Computed values

At the PBEsol level, Br1 Ni3 P1 Sb2 (space group C2, #5) shows a minimum distance from Br to its nearest neighbors of 2.346 Å and a maximum first-shell Br–neighbour separation r_max of 2.416 Å.
According to PBE, a sheet of As1 Br1 Cd2 (uniaxial strain of +0.8% in the sheet plane, transverse to the shortest primitive vector) (remark: doubtful: the k-mesh, or the interpolation on it, may be too coarse) has a minimum distance from Br to its nearest neighbors of 2.886 Å and a transverse in-plane strain ε_trans of -0.685 %.